Simulation summary

the study of a defect (r²SCAN, against HSE06's band edges) run on Ba2Y2O5 (space group C2/m), point defect H_{i} finished: defect formation energy at mid-gap under the most favorable growth conditions = 0.50 eV
r²SCAN+rVV10 run on CdI2-type VI2 (space group P-3m1) finished: incompressibility = 21 GPa; vs experiment: bulk modulus 27.4 GPa
r²SCAN+rVV10 run on Sc2C (space group P-3m1), no spin finished: mean atomic volume = 17.9 Å^3/atom
r²SCAN+rVV10 run on CsRb2Sb2Cl9 (space group P-3m1) finished: theoretical density = 3.30 g/cm^3, energy relative to competing phases = 7 meV atom⁻¹, cohesive energy per atom = 3.09 eV atom⁻¹
DFT (r2SCAN) run on LaRuIn2 (space group Cmcm) finished: total magnetic moment per atom = 0.00 μB/atom
DFT (r2SCAN) run on V10Ge3Si3 (space group Fmm2) finished: shear modulus = 123 GPa, modulus of elasticity in tension = 291 GPa
G0W0@r²SCAN (with r²SCAN's spin-orbit coupling added) run on MgHgZn2Se4 (space group I-42m) finished: minimum vertical band gap from one-shot GW with spin-orbit coupling = 2.16 eV, calculated energy difference between the lowest direct and fundamental quasiparticle gaps (G₀W₀ including spin–orbit coupling) = 0.00 eV
DFT (r2SCAN) run on Fe3Al2Si3 (space group P-1), (011) surface, no spin finished: γ_surf = 2.11 J/m2
hybrid DFT (HSE06) run on CuBe2GaTe4 (space group I-42m) finished: mean atomic volume = 24.9 Å^3/atom
DFT (r2SCAN) run on Mn3Al2B2 (space group Cmmm) finished: mean atomic volume = 10.9 Å^3/atom
r²SCAN+rVV10 run on Al2TeSe4 (space group I4/m), neutral point defect V_{Se} finished: ΔM_tot per vacancy = 0.00 μB
DFT (r2SCAN) run on Hf5TiN6 (space group C2/m) (remark: 100% if the elements aren't told apart) finished: percentage of total facet area from the dominant form in the equilibrium morphology = 67 %
DFT (r2SCAN) run on Mo3P (space group I-42m) finished: formation energy from the elements = -0.36 eV atom⁻¹
DD-RSH-CAM, as a correction to r²SCAN+rVV10 run on SnBrF (space group P4/nmm), (100) slab, atoms: as cut finished: ionization energy (IE) calculated with the DD-RSH-CAM hybrid functional = 6.65 eV, depth of the DD-RSH-CAM conduction band minimum below the vacuum level = 3.41 eV
r²SCAN+rVV10 run on La2CuTe4 (space group P2_1) finished: mean atomic volume = 30.2 Å^3/atom
r²SCAN+rVV10 run on Cu2ZnGeTe4 (space group I-4) finished: mean atomic volume = 26.8 Å^3/atom
a hydrogen-like model (on r²SCAN's band mass) run on Ga7AlP8 (space group F-43m), point defect Zn_{Al} (remark: a hydrogen-like estimate) finished: acceptor level above the VBM = 0.07 eV, energy separation between the deepest defect level and the nearest band edge = 0.07 eV
DFT (r2SCAN) run on FeCo3Ga4 (space group P4/mmm) finished: largest local moment = 2.36 μB, saturation magnetic polarisation J_s = 0.00 T, magnitude of the spin polarisation of the Fermi-level density of states = 0.00 %, energy advantage of parallel spin alignment over the best alternative arrangement = -14 meV per magnetic atom
RPBE run on Mg2HfZr2 (space group R-3m), (0001) slab, slab: large finished: *OH adsorption energy ΔE from RPBE = -1.578 eV
DFT (r2SCAN) run on Hf3TiO8 (space group P-1) finished: shear modulus = 88 GPa, modulus of elasticity in tension = 228 GPa
DFT (PBEsol) run on Ti2Te (space group Pnma) finished: shear modulus = 61 GPa, modulus of elasticity in tension = 156 GPa
DFT (r2SCAN) run on Co2Pt3 (space group R-3m) finished: average vacancy-set energy = 1.27 eV
DFT (r2SCAN) run on Ba2AlGe2 (space group C2/m) finished: formation energy from the elements = -0.38 eV atom⁻¹
hybrid DFT (HSE06) run on Ba2TiO4 (space group I4/mmm) finished: calculated E_gap = 3.29 eV